Simulation summary

We ran PBEsol on HSE06 geometries on a defect pair of a N monovacancy and a H interstitial defect in β-N₄Si₃ (charge -3, spin 1/2, on the N site with 3 Si at a mean 1.74 Å, about Cs symmetry, nucleus: N with 3 Si at 1.68 to 1.96 Å, 1.96 Å from the atom with the most spin, mean of 2 alike) and found that its isotropic ¹⁴N hyperfine coupling a is 10.8 MHz, its axial ¹⁴N hyperfine coupling b (A∥ = a + 2b) is 0.93 MHz, its quadrupole coupling eQVzz/h of ¹⁴N is -1.84 MHz and its net spin on the atom (in its Voronoi cell) is 0.023 electrons.